HSE06 gives interstitial H in non-crystalline Ga₂O₃ (remark: a learned potential made the glass; not checked against measurements) a standard deviation across sites of the minimum activation energy for a single proton jump to another O, in the +1 charge state of 0.20 eV and a site-to-site spread (SD) of the lowest single-jump barrier, metal-site H to OH, q = -1 of 0.42 eV.
r²SCAN predicts that substitutional hydrogen on an oxygen site, H_O, in amorphous indium gallium zinc oxide (In:Ga:Zn = 10:1:1) (remark: a learned potential made the glass; not checked against measurements; in r2SCAN it would probably ionise first at some sites) has a site-to-site spread (SD) of the lowest single-jump barrier, metal-site H to OH, q = +1 of 0.30 eV and a standard deviation over sites of the lowest single-hop migration barrier for H moving between metal atoms, charge state +1 of 0.49 eV.
DD-PBE0 predicts that interstitial H in non-crystalline In-Ga oxide of metal ratio In:Ga = 1:5 (remark: a learned potential made the glass; not checked against measurements; in r2SCAN it would probably ionise first at some sites) has a standard deviation over sites of the lowest single-hop migration barrier for H moving between metal atoms, charge state -1 of 0.32 eV.
HSE06 predicts that interstitial H in amorphous InGaZnO4 of low density (4.75 g/cm³) (remark: a learned potential made the glass; not checked against measurements; in r2SCAN it would probably ionise first at some sites) has a standard deviation over sites of the lowest single-hop migration barrier for H moving between metal atoms, charge state -1 of 0.34 eV.
HSE06 predicts that oxygen vacancy in amorphous In–Zn–O (In:Zn = 2:1) (remark: a learned potential made the glass; not checked against measurements) has a site-to-site standard deviation of the minimum single-hop vacancy migration barrier, q = +2 of 0.26 eV.
HISS gives interstitial H in non-crystalline In₂O₃ (remark: a learned potential made the glass; not checked against measurements; in r2SCAN it would probably ionise first at some sites; a larger cell would probably lower r2SCAN's barrier at some sites) a standard deviation over sites of the lowest single-hop migration barrier for H moving between metal atoms, charge state -1 of 0.55 eV.
HISS predicts that oxygen vacancy in amorphous indium–gallium–zinc oxide (In:Ga:Zn atomic ratio 5:1:3) (remark: a learned potential made the glass; not checked against measurements) has a site-to-site standard deviation of the minimum single-hop vacancy migration barrier, q = +2 of 0.43 eV.
r²SCAN gives oxygen vacancy in amorphous Ga–Zn–O (Ga:Zn = 2:1) (remark: a learned potential made the glass; not checked against measurements) a site-to-site standard deviation of the minimum single-hop vacancy migration barrier, q = +2 of 0.53 eV.
HSE06 gives interstitial H in amorphous In-Ga-Zn oxide (In:Ga:Zn = 3:1:2) (remark: a learned potential made the glass; not checked against measurements; only 8 of 28 sites gave a value; in r2SCAN it would probably ionise first at some sites; a larger cell would probably lower r2SCAN's barrier at most sites) a site-to-site spread (SD) of the lowest single-jump barrier, metal-site H to OH, q = -1 of 0.45 eV.
r²SCAN gives interstitial H in amorphous In-Zn oxide (In:Zn = 1:2) (remark: a learned potential made the glass; not checked against measurements) a standard deviation across sites of the minimum activation energy for a single proton jump to another O, in the +1 charge state of 0.25 eV.
HISS predicts that two H trapped at one O vacancy in amorphous In–Zn–O with an In:Zn cation ratio of 5:1 (remark: a learned potential made the glass; not checked against measurements) has a standard deviation over sites of the lowest single-hop migration barrier for H moving between metal atoms, charge state 0 of 0.24 eV.
DD-PBE0 gives two H trapped at one O vacancy in amorphous In–Ga–O with an In:Ga cation ratio of 1:1 (remark: a learned potential made the glass; not checked against measurements) a between-site standard deviation of the minimum single-jump migration energy Em for going from two H on metal atoms to one on metal and one in an OH group at charge 0 of 0.15 eV and a standard deviation over sites of the lowest single-hop migration barrier for H moving between metal atoms, charge state 0 of 0.61 eV.
HISS predicts that a-In-Ga-Zn-O (In:Ga:Zn = 4:1:1) containing an H_i defect (remark: a learned potential made the glass; not checked against measurements; in r2SCAN it would probably ionise first at some sites) has a standard deviation over sites of the lowest single-hop migration barrier for H moving between metal atoms, charge state -1 of 0.41 eV.
r²SCAN gives a-In-Ga-Zn-O (In:Ga:Zn = 1:3:2) containing an H_i defect (remark: a learned potential made the glass; not checked against measurements) a standard deviation across sites of the minimum activation energy for a single proton jump to another O, in the +1 charge state of 0.23 eV.
HSE06 gives an O vacancy holding two H in amorphous In-Ga-Zn oxide (In:Ga:Zn = 1:1:4) (remark: a learned potential made the glass; not checked against measurements) a between-site standard deviation of the minimum single-jump migration energy Em for going from two H on metal atoms to one on metal and one in an OH group at charge 0 of 0.17 eV and a standard deviation over sites of the lowest single-hop migration barrier for H moving between metal atoms, charge state 0 of 0.47 eV.
DD-PBE0 predicts that a-In-Ga-Zn-O (In:Ga:Zn = 2:2:1) containing an H_i defect (remark: a learned potential made the glass; not checked against measurements; in r2SCAN it would probably ionise first at some sites) has a standard deviation over sites of the lowest single-hop migration barrier for H moving between metal atoms, charge state -1 of 0.30 eV.
HISS predicts that an O vacancy in amorphous In-Zn oxide (In:Zn = 1:5) (remark: a learned potential made the glass; not checked against measurements) has a site-to-site standard deviation of the minimum single-hop vacancy migration barrier, q = +2 of 0.37 eV.
HSE06 predicts that an O vacancy in amorphous In-Ga oxide (In:Ga = 1:2) (remark: a learned potential made the glass; not checked against measurements) has a site-to-site standard deviation of the minimum single-hop vacancy migration barrier, q = +2 of 0.47 eV.
HSE06 (relaxed in HSE06) gives a V_O filled by two H in amorphous In-Ga-Zn-O, In:Ga:Zn = 1:3:6 (remark: a learned potential made the glass; not checked against measurements) a between-site standard deviation of the minimum single-jump migration energy Em for going from two H on metal atoms to one on metal and one in an OH group at charge 0 of 0.41 eV and a standard deviation over sites of the lowest single-hop migration barrier for H moving between metal atoms, charge state 0 of 0.30 eV.
HSE06 (relaxed in HSE06) predicts that oxygen vacancy in amorphous indium–gallium–zinc oxide (In:Ga:Zn atomic ratio 3:2:1) (remark: a learned potential made the glass; not checked against measurements) has a site-to-site standard deviation of the minimum single-hop vacancy migration barrier, q = +2 of 0.37 eV.
DD-PBE0 gives a-In-Ga-Zn-O (In:Ga:Zn = 2:1:3) containing an H_i defect (remark: a learned potential made the glass; not checked against measurements; only 10 of 28 sites gave a value; in r2SCAN it would probably ionise first at some sites; a larger cell would probably lower r2SCAN's barrier at most sites) a site-to-site spread (SD) of the lowest single-jump barrier, metal-site H to OH, q = -1 of 0.32 eV.
DD-PBE0 gives a-In-Ga-Zn-O (In:Ga:Zn = 1:2:1) containing an H_i defect (remark: a learned potential made the glass; not checked against measurements) a standard deviation across sites of the minimum activation energy for a single proton jump to another O, in the +1 charge state of 0.31 eV.
HSE06 predicts that interstitial H in non-crystalline In-Ga oxide of metal ratio In:Ga = 2:1 (remark: a learned potential made the glass; not checked against measurements; only 12 of 32 sites gave a value; in r2SCAN it would probably ionise first at some sites; a larger cell would probably lower r2SCAN's barrier at most sites) has a site-to-site spread (SD) of the lowest single-jump barrier, metal-site H to OH, q = -1 of 0.54 eV.
HSE06 predicts that an O vacancy holding two H in amorphous In-Ga-Zn oxide (In:Ga:Zn = 2:1:1) (remark: a learned potential made the glass; not checked against measurements) has a standard deviation over sites of the lowest single-hop migration barrier for H moving between metal atoms, charge state 0 of 0.23 eV and a between-site standard deviation of the minimum single-jump migration energy Em for going from two H on metal atoms to one on metal and one in an OH group at charge 0 of 0.48 eV.
HISS gives a-In-Ga-Zn-O (In:Ga:Zn = 1:4:1) containing an H_i defect (remark: a learned potential made the glass; not checked against measurements; in r2SCAN it would probably ionise first at some sites) a standard deviation over sites of the lowest single-hop migration barrier for H moving between metal atoms, charge state -1 of 0.46 eV.
DD-PBE0 predicts that an O vacancy in amorphous In-Ga-Zn oxide (In:Ga:Zn = 3:1:1) (remark: a learned potential made the glass; not checked against measurements; only 15 of 32 sites gave a value; in r2SCAN it would probably ionise first at most sites; a larger cell would probably lower r2SCAN's barrier at most sites) has a site-to-site standard deviation of the minimum single-hop vacancy migration barrier, q = 0 of 0.64 eV.
r²SCAN predicts that a V_O filled by two H in amorphous In-Ga-Zn-O, In:Ga:Zn = 4:2:3 (remark: a learned potential made the glass; not checked against measurements; in r2SCAN it would probably ionise first at some sites) has a standard deviation over sites of the lowest single-hop migration barrier for H moving between metal atoms, charge state 0 of 0.37 eV.
DD-PBE0 predicts that an O vacancy holding two H in amorphous In-Zn oxide (In:Zn = 1:1) (remark: a learned potential made the glass; not checked against measurements; a larger cell would probably lower r2SCAN's barrier at most sites) has a standard deviation across sites of the lowest single-step barrier for H₂ formation from two metal-bound H atoms in charge state 0 of 0.11 eV and a between-site standard deviation of the minimum single-jump migration energy Em for going from two H on metal atoms to one on metal and one in an OH group at charge 0 of 0.64 eV.
DD-PBE0 gives two H trapped at one O vacancy in amorphous In–Ga–O with an In:Ga cation ratio of 3:1 (remark: a learned potential made the glass; not checked against measurements; in r2SCAN it would probably ionise first at some sites; a larger cell would probably lower r2SCAN's barrier at most sites) a between-site standard deviation of the minimum single-jump migration energy Em for going from two H on metal atoms to one on metal and one in an OH group at charge 0 of 0.29 eV.
DD-PBE0 gives a-In-Ga-Zn-O (In:Ga:Zn = 5:1:6) containing an H_i defect (remark: a learned potential made the glass; not checked against measurements) a standard deviation across sites of the minimum activation energy for a single proton jump to another O, in the +1 charge state of 0.27 eV.
HSE06 (relaxed in HSE06) predicts that interstitial H in non-crystalline Ga-Zn oxide of metal ratio Ga:Zn = 1:2 (remark: a learned potential made the glass; not checked against measurements; in r2SCAN it would probably ionise first at some sites) has a standard deviation over sites of the lowest single-hop migration barrier for H moving between metal atoms, charge state -1 of 0.33 eV.
HSE06 (relaxed in HSE06) gives two H trapped at one O vacancy in amorphous Ga–Zn–O with an Ga:Zn cation ratio of 1:5 (remark: a learned potential made the glass; not checked against measurements) a standard deviation over sites of the lowest single-hop migration barrier for H moving between metal atoms, charge state 0 of 0.43 eV, a between-site standard deviation of the minimum single-jump migration energy Em for going from two H on metal atoms to one on metal and one in an OH group at charge 0 of 0.42 eV and a standard deviation across sites of the lowest single-step barrier for H₂ formation from two metal-bound H atoms in charge state 0 of 0.45 eV.